Formula, Space group, System, Method, Remark, Substitution energy [eV]
2H-gallium arsenide, -, "Sc_Ga, 1 in 24", r²SCAN+rVV10, doubtful: it includes the strain energy of another functional's geometry, -0.8
α-silicon nitride, -, "O_N (site 3 of 4), 1 in 16", SCAN, doubtful: it includes the strain energy of another functional's geometry, 1.1
In2N5Sc2Y, "R-3m, #166", "Al_In, 1 in 6", PET-OMat-S (machine-learned potential), -, -2.1
GeSi3, "Pmm2, #25", "P_Si (site 2 of 3), under +1% of biaxial strain in the (100) plane ({110} on the underlying cubic axes), 1 in 24", DFT-LDA, doubtful: it includes the strain energy of another functional's geometry, 0.3
Ga3InS4, "P3m1, #156", "I_S (site 3 of 4), 1 in 16", SevenNet-l3i5+D3(BJ) (machine-learned potential), -, 0.3
AsIn4N3, "P-43m, #215", "P_N, 1 in 12", DFT (PBE), -, -0.8
C2SiW, "P63mc, #186", "Bi_Si, 1 in 8", DFT (PBE), -, 3.7
SiGe, P3m1, "Sn substituting for Ge (site 2 of 6), 1 in 18", DFT-LDA, -, 0.4
CuSi2Zr, "P4/nmm, #129", "In_Si (4-fold site), 1 in 16", SevenNet-0 (machine-learned potential), -, 1.3
InGaSe2, R3m, "Hg substituting for Ga, 1 in 7", PET-OMat-S+D3(BJ) (machine-learned potential), -, 0.8
AlGaP2, "P-4m2, #115", "Si_Ga, 1 in 8", r2SCAN meta-GGA, doubtful, 1.7
BrPTi, "P3m1, #156", "Ge_P, 1 in 9", r²SCAN+D3(BJ), -, 2.2
BiSbSe4Sn, "R3m, #160", "As_Se (next to 3 Bi and 3 Sb), 1 in 16", PET-OMat-S (machine-learned potential), doubtful: it includes the strain energy of another functional's geometry, 0.9
AlAs2Ga, "P1, #1", "Si_Ga (site 1 of 3), 1 in 6", PET-OMat-S (machine-learned potential), -, 1.1
ThWB4, Cmmm, "Ta substituting for W, 1 in 4", DFT (PBEsol), -, -0.6
Al2N3Sc, "P-3m1, #164", "C_N (next to 1 Al and 4 Sc), 1 in 18", DFT (PBE), -, 4.5
Ga7AlAs8, Pm, "N substituting for As (site 1 of 6), 1 in 16", MACE-MPA-0 (machine-learned potential), -, 1.0
Sn3SiGe4, Cm, "In substituting for Sn (site 1 of 3), 1 in 12", PET-MAD-S 1.6 (machine-learned potential), -, 0.1
Hf2S10Zr3, -, "P_S (site 2 of 5) in a sheet, 1 in 20", revPBE, doubtful: it includes the strain energy of another functional's geometry, 2.7
alpha-molybdenum ditelluride, -, "Sb_Te, 1 in 16", rev-vdW-DF2, -, 1.1
SnMoS4, P-6m2, "Bi substituting for Sn, 1 in 4", vdW-DF-cx, doubtful: it includes the strain energy of another functional's geometry, 1.4
Ag2I3Tl, "Cmcm, #63", "Cl_I (2-fold site), 1 in 12", DFT (PBEsol), -, -0.2
Al8Se7S, P3m1, "Te substituting for Se (site 4 of 7), 1 in 28", MACE-MPA-0+D3(BJ) (machine-learned potential), -, 1.0
Cu2ZnSnS4, I-4, "Ga substituting for Sn, 1 in 4", DFT (PBE), -, -0.6